Crystal & Symmetry & System & Theory & Remark & Result & expt. \\
\hline
tetragonal YCoIrGe2 & I-4m2 & - & DFT-PBEsol & - & bulk modulus 154 GPa & - \\
tetragonal LaAgMo2O8 & I-4 & P = 20 GPa & MACE-MPA-0 (machine-learned potential) & - & volume 12.2 Å³ per atom & - \\
rhombohedral HfZrSnS6 & R3 & P = 2 GPa & r²SCAN+D3(BJ) & - & lowest optical phonon at the zone centre (negative if imaginary) 52.25 cm⁻¹ & - \\
triclinic MnHfF6 & P-1 & - & DFT-HSE06 & doubtful & calculated band gap 6.04 eV & - \\
ZnGa2SiAs4 & I-42m & -1% biaxial strain in the (100) plane & optB88-vdW & - & calculated band gap 0.68 eV & - \\
orthorhombic MnTe & Cmc2_1 & -2.4% isotropic strain within the (100) plane & DD-RSH-CAM & - & largest spin moment on one atom 4.616 μB & unstrained MnTe (NiAs type, P63/mmc): ordered moment 5 μB (for Mn) \\
chalcopyrite AgAlS2 & I-42d & uniaxial [001] strain of -2% & DFT-r2SCAN & - & lowest optical phonon at the zone centre (negative if imaginary) 36.07 cm⁻¹; mean electronic relative permittivity 5.273; long-wavelength refractive index (mean over directions) 2.296; birefringence (extraordinary less ordinary index) -0.093 & unstrained AgAlS2 (chalcopyrite, I-42d): refractive index 2.3 \\
monoclinic TaMo5 & P2/m & uniaxial [100] strain of -2% & DFT-PBEsol & doubtful: it relaxed to a cell whose proportions differ from the given one's by over 8% & density of states within about 0.2 eV of the Fermi level 0.504 states/eV per atom; energy relative to the unstrained cell 6.090 meV/atom; uniaxial stress, positive in tension -6.231 GPa & - \\
monoclinic Mg2ZnCdTe4 & Pm & -1.2% isotropic strain within the (001) plane & rev-vdW-DF2 & - & calculated band gap 1.41 eV & - \\
černýite (Cu2CdSnS4) & - & uniaxial [001] strain of +1.2% & DFT-r2SCAN & - & volume 21.2 Å³ per atom & - \\
Cd4Mg2Se5Te & Cm & - & DFT-HSE06 & - & volume 29.2 Å³ per atom & - \\
cubic RuPdAs & F-43m & - & DFT-PBEsol & - & formation energy -0.20 eV per atom & - \\